Co at the In position in GaInZnO₄ [R3m] (ordered host, 1×10²⁰ defects per cm³ in charge state 0) was studied in PBEsol (partly with r²SCAN force constants) + T-matrix and Boltzmann transport (remark: the same calculation in r2SCAN missed its lab check; the real, disordered material conducts heat much less well), where its average phonon-defect scattering rate at 0.5 THz equals 0.0097 ns⁻¹, its average phonon-defect scattering rate at 1 THz equals 0.16 ns⁻¹, its average phonon-defect scattering rate at 1.5 THz equals 0.87 ns⁻¹, its average phonon-defect scattering rate at 2 THz equals 2.4 ns⁻¹, its average phonon-defect scattering rate at 3 THz equals 19 ns⁻¹ and its average phonon-defect scattering rate at 4 THz equals 44 ns⁻¹.